compound	space group	case	method	remark	result
Cu$_2$GeS$_3$	Cmc2$_1$	-	r2SCAN	-	isochoric specific heat capacity (298 K) 0.457 kJ/(kg K)
Gd$_3$(BO$_3$)$_2$F$_3$	C2/c	-	r2SCAN	-	maximum phonon wavenumber 1393 cm^-1; highest zone-center longitudinal optical phonon frequency 1393 cm^-1; average phonon frequency 428 cm^-1; θ$_D$ (from mean phonon frequency) 821 K; largest gap in the vibrational density of states (VDOS) 247 cm^-1; ZPE 79.6 meV/atom
LiUO$_2$(AsO$_4$)·4H$_2$O	P4/n	electrons	r2SCAN+SOC	The electrons are so heavy that they may hop rather than move in bands, which the calculation assumes	Seebeck coefficient at room temperature and a carrier concentration of 1e+18 cm⁻³ -802 uV/K; Seebeck coefficient at room temperature and a carrier concentration of 1e+19 cm⁻³ -603 uV/K; Seebeck coefficient at room temperature and a carrier concentration of 1e+20 cm⁻³ -404 uV/K; Seebeck coefficient at room temperature and a carrier concentration of 1e+21 cm⁻³ -200 uV/K
Al3O3(PO4)	R3m	at 600 K	r2SCAN	-	median free path ℓ of the phonons that carry heat 17 nm; median group speed of heat-conducting phonon modes 4.6 km s⁻¹; τ$_{median}$ of heat-conducting phonons 3.1 ps